First-principles data

[rSCAN] rhombohedral ScInS2 [R-3m] (remark: doubtful: it includes the strain energy of another functional's geometry): enthalpy of formation = -1.5 eV per atom
[MS1] trigonal Na3BiAs6Se12 [P-3]: m_e* = 0.32 m₀
[PET-OMAD-S (machine-learned potential)] rhombohedral Ta7Cu6 [R-3m]: enthalpy of formation = 0.0 eV per atom
[PET-OMat-S (machine-learned potential)] orthorhombic Cd3STe2 [Imm2]: bulk modulus = 40 GPa